ordered Hg0.2Zn0.8S0.6Te0.4 in R3m; SevenNet-l3i5 (machine-learned potential); Voigt–Reuss–Hill shear modulus 18.28 GPa; modulus of elasticity (Hill average) 49.07 GPa; elastic stiffness constant C11 75.26 GPa; elastic stiffness constant C12 43.00 GPa; elastic stiffness constant C13 34.50 GPa; elastic stiffness constant C33 91.08 GPa
Ti2TeSe6 in C2/m; SevenNet-0+D3(BJ) (machine-learned potential); Voigt–Reuss–Hill shear modulus 10.98 GPa; modulus of elasticity (Hill average) 29.67 GPa; VRH Poisson's ratio 0.352
Cs2RbCrF6 in Fm-3m; GGA-PBEsol; Voigt–Reuss–Hill shear modulus 15.14 GPa; modulus of elasticity (Hill average) 40.01 GPa; elastic stiffness constant C11 78.43 GPa; elastic stiffness constant C12 16.83 GPa; elastic stiffness constant C44 9.00 GPa; highest zone-center phonon frequency of the computed cell 526.5 1/cm
Y2IrGe in P21/m; PET-OMAD-S (machine-learned potential); Voigt–Reuss–Hill shear modulus 32.44 GPa; modulus of elasticity (Hill average) 87.18 GPa; VRH Poisson's ratio 0.344; longitudinal sound speed in the polycrystalline material 4.008 km/s; transverse acoustic velocity v_T in polycrystalline form 1.956 km/s; θ_D from elastic constants 234.7 K